First-principles data

DFT (PBEsol) predicts that the band of the bend of OH bonded to Ga and In (the 2nd highest in wavenumber of 4 such; one mode per cell) at the reacting site after the step O-H* + WF6 → O-WF5* + HF on a-InGaZnO$_4$ surface at a coverage of 6.9 OH/nm² (in-plane cell area of 1.2 nm²) (remark: such values missed their lab check in r2SCAN+rVV10; one small patch, and a learned potential made the glass; the product may have lower forms) has a harmonic wavenumber of 1015 cm-1. HSE06-D3(BJ) predicts that the band of the Al-O stretch of OH bonded to Al and Hf (one mode per cell) at the reacting site after the step O-H* + HfCl4 → O-HfCl3* + HCl on AlN(10$\bar{1}$0) with 1 ML OH atop surface Al and 1 ML H atop surface N (one per site) (in-plane cell area of 0.9 nm²) (remark: the product may have lower forms) has a harmonic wavenumber of 721 cm-1. rev-vdW-DF2 gives the band of the In-O stretch of OH bonded to In (one mode per cell) at the reacting site after the step In-O-H* + HfCl4 → In-O-HfCl3* + HCl (earlier: InMe3 binds at O-H and loses Me as CH4, then H2O replaces the grafted group's Me with OH, releasing CH4 (twice)) on α-cristobalite SiO2(101) with 4.9 single silanols per nm² (1.6 nm² cell) (remark: such values missed their lab check in r2SCAN+rVV10; the product may have lower forms) a harmonic wavenumber of 546 cm-1. DFT (PBEsol) gives the band of the rock of CH3 bonded to O (2 modes per cell) at the reacting site before the step OMe* → H2C=O* + H* (earlier: OMe is adsorbed alone) on bare Mo(110) (1.1 nm² cell) (remark: such values missed their lab check in r2SCAN+rVV10) a harmonic wavenumber (intensity-weighted mean) of 1113 cm-1. rev-vdW-DF2 predicts that the band of the bend of OH bonded to two Zr (the 3rd highest in wavenumber of 4 such; 3 modes per cell) at the reacting site after the step O-H* + MoO2Cl2 → O-MoO2Cl* + HCl on hydroxylated monoclinic ZrO2(001), with 7.5 bridging OH per nm² (1.1 nm² cell) (remark: such values missed their lab check in r2SCAN+rVV10; the product may have lower forms) has a harmonic wavenumber (intensity-weighted mean) of 728 cm-1. PBEsol at r2SCAN's lattice gives the beryllium–fluorine complex (Be$_{Ga}$–F$_{N}$) in hexagonal gallium mononitride (charge -1, C1 but nearly Cs symmetry, local vibrational mode: the 3rd highest of 4, in a phonon gap) (remark: its lab check passed, but had no case like this) a harmonic wavenumber of 450 cm-1. DFT (PBEsol) gives the band of the bend of SH bonded to Si and Zn (the lower in wavenumber of 2 such; one mode per cell) at the reacting site after the step S-H* + SiMe3(NMe2) → S-SiMe3* + HNMe2 on zinc-blende ZnS(110), with one H2S for each top Zn, a third of them split into SH and H (1.2 nm² cell) (remark: the product may have lower forms) a harmonic wavenumber of 469 cm-1. r2SCAN meta-GGA gives the titanium–oxygen complex (Ti$_{Hf}$–O$_{i}$) in hafnium(IV) oxide (Pca2$_1$, No. 29) (charge +2, at a 3-fold site of O, C1 symmetry, local vibrational mode: the highest of 2, mainly a stretch of O-O) (remark: its lab check passed, but had no case like this) a harmonic wavenumber of 913 cm-1, a harmonic wavenumber (¹⁸O in place of ¹⁶O at both of the defect's O) of 888 cm-1 and a harmonic wavenumber (¹⁸O in place of ¹⁶O at an O 1.46 Å from the defect's O) of 890 cm-1. rev-vdW-DF2 gives the band of the rock of CH3 bonded to N (the highest in wavenumber of 3 such; one mode per cell) at the reacting site after the step SiMe3* → SiMe2* + Me* (earlier: SiMe3(NMe2) dissociates at its bond to NMe2) on Ru(0001) (clean) (in-plane cell area of 1.0 nm²) (remark: such values missed their lab check in r2SCAN+rVV10; the product may have lower forms) a harmonic wavenumber of 1169 cm-1. DFT (PBEsol) predicts that the band of the O-H stretch of OH bonded to Si (one mode per cell) at the reacting site after the step H2O(g) → OH* + H* (at the two atoms of one dimer (bare Si and bare Ge)) on H/Si(001)-(2×1) (fully covered apart from the reacting sites) (in-plane cell area of 2.4 nm²) (remark: the product may have lower forms) has a harmonic wavenumber of 3711 cm-1. r2SCAN meta-GGA gives the nitrogen–tungsten complex (N$_{O}$–W$_{In}$) in bixbyite diindium trioxide (Ia$\bar{3}$, No. 206) (charge +2, C1 symmetry, local vibrational mode: the 4th highest of 6, in a phonon gap) (remark: its lab check passed, but had no case like this) a harmonic wavenumber of 279 cm-1 and a harmonic wavenumber (¹⁵N in place of ¹⁴N at the defect's N) of 277 cm-1. HSE06 at r2SCAN's lattice gives Mg on Si's site next to interstitial F in 4H-SiC (P63mc) (4H polytype, charge -1, C1 but nearly Cs symmetry, local vibrational mode: the 2nd highest of 6 found about its light atoms, mostly of atoms other than the defect's F and Mg) (remark: the structure changed as it relaxed; further local modes may be missing; may lie within the host's longitudinal optical band) a harmonic wavenumber of 1000 cm-1. rev-vdW-DF2 predicts that the band of the symmetric W-C stretch of C bonded to Mo, O and three W (mixed with the skeletal bend at C bonded to Mo, O and three W; the lower in wavenumber of 2 such; one mode per cell) at the reacting site after the step Mo(CO)6 → Mo(CO)5* + CO* on W(110) (clean) (in-plane cell area of 1.1 nm²) (remark: such values missed their lab check in r2SCAN+rVV10; the product may have lower forms) has a harmonic wavenumber of 528 cm-1. r2SCAN+rVV10 predicts that the band of the twist of CH2 bonded to C and N (mixed with the rock of CH3 bonded to C; the lower in wavenumber of 2 such; one mode per cell) at the reacting site before the step N-Hf(NH2)(NEtMe)2* + NH3 → N-Hf(NH2)2(NEtMe)* + HNEtMe (earlier: Hf(NEtMe)4 binds at N-H and loses NEtMe as HNEtMe, then NH3 replaces the grafted group's NEtMe with NH2, releasing HNEtMe) on (0001) surface of β-Si$_3$N$_4$ bearing 6.0 NH$_2$ and 6.0 NH per square nanometer (in-plane cell area of 1.5 nm²) (remark: such values missed their lab check in r2SCAN+rVV10) has a harmonic wavenumber of 1294 cm-1. r2SCAN+rVV10 predicts that the band of the antisymmetric N-C stretch of CH3 bonded to N (the higher in wavenumber of 2 such; one mode per cell) at the reacting site after the step SiMe2(NMe2)2 → SiMe2(NMe2)* + NMe2* on (0001)-oriented α-Al$_2$O$_3$ with a bare surface (in-plane cell area of 1.4 nm²) (remark: such values missed their lab check in r2SCAN+rVV10; other bonds also changed, which the equation doesn't show; the product may have lower forms) has a harmonic wavenumber of 1190 cm-1 and a harmonic wavenumber with D in place of H of 1183 cm-1. HSE06 at r2SCAN's lattice predicts that the aluminum–aluminum complex (Al$_{Zn}$–Al$_{Zn}$) in zincblende zinc telluride (charge 0, Cs symmetry, local vibrational mode: the 2nd highest of 5) has a harmonic wavenumber (64-site cell, one k-point) of 308 cm-1. PBEsol at r2SCAN's lattice gives the silicon–vacancy complex (Si$_{Hf}$–V$_{O}$) in ordered Hf$_{0.5}$Zr$_{0.5}$O$_2$ (Pc, No. 7) (polar orthorhombic phase, Hf and Zr in alternate (001) planes, charge +2, at a 3-fold site of O, C1 symmetry, local vibrational mode: the 2nd highest of 2) (remark: its lab check passed, but had no case like this; may lie within the host's longitudinal optical band) a harmonic wavenumber of 785 cm-1. rev-vdW-DF2 gives the band of the rock of CH2 bonded to C and Ir (mixed with the skeletal bend at C bonded to three C and Ru; one mode per cell) at the reacting site after the step Ru(EtCp)2 → C14H17Ru* + H* (Ru(EtCp)2 dissociates at a C-H bond of an ethyl's CH3) on (2×2)-O/Ir(111), 0.25 ML in fcc hollow sites (in-plane cell area of 1.0 nm²) (remark: such values missed their lab check in r2SCAN+rVV10; the product may have lower forms) a harmonic wavenumber of 635 cm-1.